Computed values

| crystal | symmetry | theory | result |
|---|---|---|---|
| VW5Mo2 | I4/mmm | r2SCAN | absorption of a small sphere in water (400 to 700 nm) 10 μm²/μm³; absorption of a small sphere in water (700 to 1350 nm) 4.2 μm²/μm³ |
| K3NpO4(O2) | #14 | r2SCAN | r2SCAN gap without the coupling 0.87 eV |
| Cs3ScPu2Te6 | C2/m | HSE06 | theoretical band gap 1.8 eV |
| TiIrTe4 | #10 | r2SCAN+rVV10 | permittivity at 633 nm (ε1) 7.6; permittivity at 633 nm (ε2) 15 |
| MnS2 (manganese disulphide) | #11 | r2SCAN+rVV10 | hole mass (along a) 0.31 m_e; hole mass (along b) 0.59 m_e; hole mass (normal to the ab plane) 5.7 m_e |
| BaAg6Au6 | #71 | r2SCAN | theoretical band gap 0.0 eV |
| Ti9In2Ga | #123 | r2SCAN | unscreened plasma energy of free electrons 2.89 eV; least unscreened plasma energy over polarisations 2.69 eV; lowest plasmon 14.92 eV; plasmonic quality −ε1/ε2 at 633 nm 0.25; sunlight absorbed by an opaque piece 44 %; daylight through a 10 nm film 24 % |
| TiVSe3 | #148 | r2SCAN | elastic constant (C15) -4.8 GPa |